First-principles data

- monoclinic NaLiThTeO₆ (space group No. 4): r2SCAN meta-GGA D_calc 6.53 g cm⁻³, cohesive energy per atom 5.14 eV atom⁻¹
- tetragonal BeCN₂ (space group No. 122), spin-paired calculation: r2SCAN meta-GGA average volume per atom 9.4 Å^3/atom